Computed values

Task: estimate the ωB97X-D3(BJ) result for the gas-phase silylation NiCp2 + SiH4 → Ni(SiH3)Cp + CpH.
Answer: Ni-C distance (reacting bond in the first reactant) 2.19 Å, Ni-C Mayer bond order (reacting bond in the first reactant) 1.87, Hirshfeld charge on the Ni in the first reactant 0.23 e, H-Si distance (reacting bond in the second reactant) 1.48 Å and H-Si Mayer bond order (reacting bond in the second reactant) 0.96

Task: estimate the DFT (PBEsol) result for layered hexagonal (held flat) Al0.75Sc0.25N with Zr on 18.8% of the cation sites and compensating vacancies on 6.25% of the cation sites (stress-free, one quasi-random Al24Sc12Zr9N48 cell) (remark: not checked against measurements).
Answer: lattice constant a 3.497 Å and lattice constant c 4.391 Å

Task: estimate the HSE06 at r2SCAN's lattice result for C(Al)-C(O) in corundum (Al₂O₃) (charge +3, C1 symmetry) (remark: the structure may be metastable in r2SCAN).
Answer: mean distance from C to 2 O neighbours (for the defect's C with the shorter distance to its nearest O) 1.394 Å and mean distance from C to 2 O neighbours (for the defect's C with the longer distance to its nearest O) 1.475 Å

Q: What does r2SCAN+rVV10 give for the reaction Si-N + NH3 → Si-NH2 + H-N of one molecule with one Si-N bond in hydrogenated amorphous silicon nitride (SiN:H) with 20% H (modelled as Si44N62H26) (at one 1.79 Å bond picked for a low transition state and for a low product, with the attacked Si bonded to 1 H and 3 N, and the leaving N to 1 H and 2 Si at angles of 109° and 136° to the bond, in the product) (remark: the glass is a bond-switching model)?
A: The distance from the attacked Si to the leaving N is 2.62 Å, the distance from the attacked Si to the molecule's N is 1.71 Å, the distance from the molecule's N to the transferred H is 2.74 Å and the distance from the leaving N to the transferred H is 1.02 Å.

Task: estimate the HISS result for molecular O₂ at an interstitial site in a-In-Zn-O (In:Zn atomic ratio 5:1) (remark: a learned potential made the glass; not checked against measurements, and a related check on crystals missed).
Answer: standard deviation over sites beside voids of the effective correlation energy U 0.46 eV

Task: estimate the HSE06 hybrid DFT result for C(Si)-Coᵢ in diamond cubic Si (charge 0, spin 1/2, about C2v symmetry, nucleus: Si with 4 Si at 2.35 to 2.36 Å, 4.56 Å from the atom with the most spin, mean of 4 alike) (remark: the isotropic part lacks core polarization).
Answer: isotropic ²⁹Si hyperfine coupling a -11.2 MHz and axial ²⁹Si hyperfine coupling b (A∥ = a + 2b) -1.24 MHz

Q: What does r2SCAN+rVV10 give for methoxo(methyl)bis(methylcyclopentadienyl)hafnium adsorbed on a full inhibitor layer of aniline (bound by aniline → C6H6N* + ½ H2; 1.9 per nm²), less one molecule per cell, on pristine Ru(0001) (1.57 nm² cell) (remark: not checked against measurements)?
A: The molecular adsorption energy (negative if bound) is -1.75 eV.

Q: What does r2SCAN+rVV10 give for Ta(NtBu)(NEtMe)3 adsorbed on bare Cu(111) (coverage 0.67 per nm², intact)?
A: The deformation energy of the surface is 0.28 eV, the deformation energy of the adsorbate is 2.19 eV, the interaction energy of the deformed adsorbate and surface is -4.50 eV and the nonlocal dispersion term of the adsorption energy is -1.39 eV.

Task: estimate the PBE0-D3(BJ)//ωB97X-D3(BJ) result for the gas-phase dissociative electron attachment e⁻ + Ta(NtBu)Cl → TaCl⁻ + NtBu (remark: not checked against measurements; includes a large, rough spin-orbit shift).
Answer: thermochemical threshold energy at 0 K 4.74 eV

Q: What does scalar-relativistic r2SCAN give for a two-atom system of uncharged Ru and Rh in free space (lowest electronic state found, the interaction energy over the bare nuclei's repulsion) (remark: not checked against measurements)?
A: The screening function (0.3 Å apart) is 0.122, the screening function (0.35 Å apart) is 0.0976, the screening function (0.4 Å apart) is 0.0768, the screening function (0.45 Å apart) is 0.0612, the screening function (0.5 Å apart) is 0.0498 and the screening function (0.6 Å apart) is 0.0341.

Q: What does rev-vdW-DF2 give for the reaction AlHCl2* → AlHCl* + Cl* on Al-terminated θ-CuAl2(001)?
A: The Al-Cl distance in the transition state (breaking bond) is 2.98 Å, the magnitude of the transition state's imaginary frequency (rigid slab) is 29 cm-1, the net Bader charge on the adsorbate in the transition state is -1.23 e and the zero-point correction to the forward barrier is -0.02 eV.

Task: estimate the r2SCAN on HSE06 geometries result for a F(O) center in HfSiO₄ [I4₁/amd] (charge 0, spin 1/2, about Cs symmetry, nucleus: O with 1 Si at 1.62 Å and 2 Hf at 2.10 to 2.30 Å, 1.62 Å from the atom with the most spin, mean of 2 alike) (remark: this charge is never the stable one).
Answer: net spin on the atom (in its Voronoi cell) 0.051 electrons

Task: estimate the ωB97M-V//PBE0-D3(BJ) result for the gas-phase reaction RhF3 + H2 → RhHF2 + HF (remark: not checked against measurements; unsure, as CCSD(T) disagrees; oxidative addition wasn't searched).
Answer: activation enthalpy at 298 K (one step, from separated reactants) 26.5 kJ/mol, Gibbs energy of activation at 298 K and 1 bar (one step, from separated reactants) 62 kJ/mol, Gibbs energy of activation at 500 K and 1 bar (one step, from separated reactants) 87 kJ/mol and Gibbs energy of activation at 700 K and 1 bar (one step, from separated reactants) 112 kJ/mol

Task: estimate the rev-vdW-DF2 result for CHNH* → CH* + NH* on TiSi(210) (Si-term., b < c < a) (remark: this method missed its lab check).
Answer: activation barrier from the adsorbed reactant 0.86 eV

Q: What does optB88-vdW//rev-vdW-DF2 give for loss of one H atom from adsorbed CH₃C(CH₂)NH₂ to the surface, forming CH₂C(CH₂)NH₂* and H*, on Si-terminated CoSi₂(111) (remark: not checked against measurements)?
A: The reaction energy (each species adsorbed separately) is -0.07 eV.

Q: What does r2SCAN ΔSCF on HSE06 geometries give for a Ga atom (bonded to 4 O at 1.83 to 1.90 Å; 2.4 Å from the defect's centre; 6.0 Å into the amorphous InGaZnO4 from the interface) at an O vacancy with added H (charge +3; 6.3 Å into the amorphous InGaZnO4 from the interface) in a stack of a-SiO₂/a-InGaZnO₄ stack (remark: atoms' shifts narrowly missed their lab check; one small model of the interface; includes a wider rearrangement of the stack; atoms move off their sites; the passivant doesn't stay bonded at the defect)?
A: The core-level Ga 2p binding-energy shift (relative to the same atom without the defect) is 0.91 eV.

Task: estimate the HSE06 hybrid DFT result for C(N)-Oᵢ in beta-Si₃N₄ (charge +2, spin 1/2, on the N site with 3 Si at a mean 1.73 Å, about C1 symmetry, nucleus: Si with 4 N at 1.70 to 1.92 Å, 2.75 Å from the atom with the most spin) (remark: the isotropic part lacks core polarization).
Answer: principal ²⁹Si hyperfine value (smallest in size) -55.4 MHz, principal ²⁹Si hyperfine value (middle in size) -55.9 MHz and principal ²⁹Si hyperfine value (largest in size) -66.3 MHz

Task: estimate the r2SCAN-D4/SMD//B3LYP-D4 result for the breaking of the germanium–germanium bond in GeH₂(GeH₃)-GeH₃ (a molecular model of germanium) by the OH⁻ anion with the N(CH₃)₄⁺ cation in water (3 further explicit waters, etchant at 1 mol/L, its parts already together, direct path with no adduct) (remark: this method missed its lab check; the change with temperature is unreliable; ωB97M-V's barriers for Ge and SiGe are far above those from measured etch rates).
Answer: log10 of the Eyring rate per bond in s⁻¹ (80 °C, 1 mol/L of preassociated etchant) -2.6

Q: What does LAK on r2SCAN geometries give for a hydroxyl's H at interstitial H (charge +1) in In-Ga-Zn oxide (amorphous, 1:3:6 metal atomic ratio) (remark: such values missed their lab check, which had only other elements; a learned potential made the glass; some sites aren't minima in HSE06; some sites include a lasting rearrangement of the glass)?
A: The size of the quadrupole coupling C_Q of ²H (mean over the 3 sites where its O is bonded to 3 Zn) is 0.192 MHz.

Task: estimate the rev-vdW-DF2 result for AlF3 adsorbed on Rh(111) (remark: this method missed its lab check on binding energies).
Answer: harmonic free energy of adsorption at 10 Pa (200 °C) -0.07 eV, harmonic free energy of adsorption at 10 Pa (300 °C) 0.17 eV and harmonic free energy of adsorption at 10 Pa (400 °C) 0.40 eV

Task: estimate the transition-state theory on ωB97M-V//r2SCAN+rVV10 result for MoO2Cl2 adsorbed on a full inhibitor layer of butyl(dimethylamino)dimethylsilane (bound by SiMe2(nBu)(NMe2) + H* → SiC6H15* + C2H7N; 2.1 per nm²) on a-SiO₂ (4.1 OH/nm²) (1.45 nm² cell) (remark: not checked against measurements; one patch of a glass that a learned potential made; the slab has a lower form; with estimated vibrations).
Answer: log10 of the rate constant of molecular desorption in s⁻¹ (250 °C) 12.3

Task: estimate the RPBE//rev-vdW-DF2 result for the reaction SiHI2* → SiI2* + H* on Si-terminated C49-TiSi2(021) (axes a < c < b) (remark: not checked against measurements; the surface itself rearranges; an adsorbate has partly split).
Answer: reaction energy (each species adsorbed separately) -0.46 eV

Task: estimate the HSE06 hybrid DFT result for a Pᵢ center in 4H-SiC (4H polytype, charge +1) (remark: from a small supercell, whose images affect the defect strongly).
Answer: on-site force constant of P (softest direction) 18.3 eV/Å², on-site force constant of P (intermediate direction) 29.6 eV/Å² and on-site force constant of P (stiffest direction) 43.7 eV/Å²

Task: estimate the RPBE on r2SCAN+rVV10 geometries result for the bare Re(0001) surface.
Answer: work function 4.82 eV